With HSE06@PBE, we obtain for a (010) slab of SnSiO$_4$ (Cmmm, no. 65) (12.9 Å thick) a conduction band minimum below the vacuum level of 5.3 eV.

With LDA, we obtain for a (100) slab of rutile MoO$_2$ (11.7 Å thick) (remark: doubtful) a vacuum work function of 4.9 eV. When MoO2 (P21/c) is measured, the work function is 5.9 eV (photoemission spectroscopy).

With PBE, we obtain for ZnCd$_2$Se$_3$ (I-4m2, no. 119) an a of 4.250 angstrom, a cell length c of 18.22 angstrom, a density of 5.318 g cm⁻³, a mean NN distance of 2.588 angstrom and a shortest interatomic distance d$_{min}$ of 2.513 angstrom.

With PBE, we obtain for a (010) slab of AlGaScN$_3$ (Imm2, no. 44) (6.6 Å thick) a conduction band minimum below the vacuum level of 2.6 eV.

Calculations on Nb$_2$O$_5$ (Pmmn, no. 59) with r2SCAN yield an a of 3.822 angstrom, a unit-cell parameter b of 12.92 angstrom, a cell length c of 3.976 angstrom, a density of 4.495 g cm⁻³, a mean NN distance of 1.855 angstrom and a shortest interatomic distance d$_{min}$ of 1.776 angstrom. As measured, Nb2O5 (phase not stated) has a density of 4.47 g/cm³ (given as specific gravity).

Calculations on the (11-20) surface of InGaPSb (P3m1) (8.4 Å film) with LDA (remark: doubtful: it includes the strain energy of another functional's geometry) yield a surface formation energy of 0.6 J m-2.

Calculations on Co3NiFe8 (Pm-3m) with r2SCAN yield a density of states N(E) averaged over approximately E$_F$ ± 0.4 eV of 0.572 states/eV per atom, a spin polarisation near the Fermi level of -52.09 % and a max. atomic spin moment m$_s$ of 2.982 Bohr magnetons.

With HSE06, we obtain for a sheet of As2SeS2 a conduction band minimum below the vacuum level of 3.4 eV.

Calculations on an atomically thin sheet of BiSbSeTe$_2$ (R3m, no. 160) (layer count 2) with PBE+D3(BJ) yield a mean NN distance of 3.011 angstrom, a vertical distance between the top and bottom atoms of 17.05 angstrom and an average interlayer spacing of 9.887 angstrom.

With PBE, we obtain for InBTeF4 (F-43m) an enthalpy of formation of -1.9 eV/atom.

Calculations on a slab cut parallel to the (001) plane of ZrHfO$_4$ (t$_{film}$ ≈ 8 Å, surface ∥ parent {101}_tet, Se replacing the outermost O) with RPBE yield a conduction band minimum below the vacuum level of 4.7 eV.

Calculations on IrZr$_3$Hf$_4$Si$_8$ (Pm, no. 6) with PBEsol yield a density of states N(E) averaged over approximately E$_F$ ± 0.4 eV of 0.403 states/eV per atom.

With SevenNet-l3i5 (machine-learned potential), we obtain for a (100) slab of CuZrSiAs (P4/nmm, no. 129) (3.6 Å thick) a surface formation energy of 1.3 J m-2.

With PBE, we obtain for a (11-20) slab of hexagonal Y$_2$O$_3$ (P-3m1, no. 164) (3.6 Å thick) (remark: doubtful: it includes the strain energy of another functional's geometry) a surface formation energy of 1.1 J m-2. Experimentally, Y2O3 (cubic, Ia-3) has a mean surface energy of 1.66 J/m² (surface enthalpy).

Calculations on the (110) surface of TiFe (Pm-3m) (16.5 Å film) with r²SCAN+rVV10 yield a density of states N(E) averaged over approximately E$_F$ ± 0.2 eV of 0.479 states/eV per atom.

With PET-MAD-S 1.6 (machine-learned potential), we obtain for zirconium on the thorium site ($\mathrm{Zr_{Th}}$) in BiThSe (P4/nmm, no. 129) (site fraction 1/8) an energy of substitution of 1.7 eV.

Calculations on a (10-10) slab of 2H-Ag (12.4 Å thick) with PBEsol yield a mean NN distance of 2.826 angstrom, a z$_{max}$ − z$_{min}$ of the slab's atomic positions of 10.55 angstrom and a shortest interatomic distance d$_{min}$ of 2.798 angstrom.

Calculations on B2 NiAl (Pm-3m) with PBE yield a density of states N(E) averaged over approximately E$_F$ ± 0.2 eV of 0.412 states/eV per atom and an average electron speed at the Fermi level of 7.378 10⁵ m/s.

Calculations on a (001) slab of Pt$_4$Ir (I4/m, no. 87) (5.9 Å thick) with LDA yield a vacuum work function of 5.9 eV.

Calculations on an atomically thin sheet of Sc$_2$SeTe$_2$ (R-3m, no. 166) (layer count 2) with optB88-vdW (remark: doubtful: the gap is so narrow that the bands may be crossed or inverted) yield a calculated direct band gap of 0.885 eV.

Calculations on RuNiAl4 (R-3m) with PET-OMat-S (machine-learned potential) yield a mean atomic volume of 16 Å³ per atom.

Calculations on Al$_4$Pt$_2$Ir (Cm, no. 8) with PBE yield a density of 9.279 g cm⁻³, a mean NN distance of 2.511 angstrom, an a of 11.62 angstrom, a unit-cell parameter b of 3.997 angstrom, a cell length c of 5.590 angstrom and a β angle of the conventional unit cell of 107.9 deg.

Calculations on InPd$_2$Sb (Pmma, no. 51) with PBE yield an a of 5.248 angstrom, a unit-cell parameter b of 5.266 angstrom, a cell length c of 5.659 angstrom, a density of 9.544 g cm⁻³, a mean NN distance of 2.738 angstrom and a shortest interatomic distance d$_{min}$ of 2.687 angstrom.

Calculations on germanium on the silicon site ($\mathrm{Ge_{Si}}$) (next to 6 Co, 1 Ir and 6 Si) in Co$_3$IrSi$_4$ (R3, no. 146) (with 25% germanium) with HSE06 (remark: doubtful: the step to a band edge, which was taken from another method's bands, may not hold here) yield a calculated HOMO-LUMO gap of 0.000 eV.

With PBE+D3(BJ), we obtain for an atomically thin sheet of Ga$_3$TeSe$_2$ an ionization energy of 5.6 eV.

With PBE, we obtain for the (010) surface of TaNbO5 (P21/m) (9.6 Å film) a conduction band minimum below the vacuum level of 4.0 eV.

With PBEsol, we obtain for the (100) surface of PtPdSi2 (Pmn21) (5.3 Å film) a mean NN distance of 2.381 angstrom, a z$_{max}$ − z$_{min}$ of the slab's atomic positions of 3.398 angstrom and a shortest interatomic distance d$_{min}$ of 2.362 angstrom.

Calculations on fluorine on the oxygen site ($\mathrm{F_{O}}$) in rutile RuO$_2$ (site fraction 1/16) with PBEsol yield an energy of substitution of -0.3 eV.

With optB86b-vdW, we obtain for an atomically thin sheet of 2H-WTe$_2$ (layer count 2) a cleavage energy of 0.4 J m-2.

Calculations on the (11-20) surface of CuPt-ordered GaAlAs2 (R3m) (16.0 Å film) with HSE06@PBE yield an ionization energy of 5.5 eV.

Calculations on BaGa2Au3 (P-3m1) with PET-OMAD-S (machine-learned potential) yield a mean atomic volume of 22 Å³ per atom.

With r2SCAN, we obtain for neutral antisite titanium on the hafnium sublattice ($\mathrm{Ti_{Hf}}$) in TiZrHfN$_3$ (P3m1, no. 156) (supercell of 24 atoms) a density of states N(E) averaged over approximately E$_F$ ± 0.4 eV of 0.362 states/eV per atom.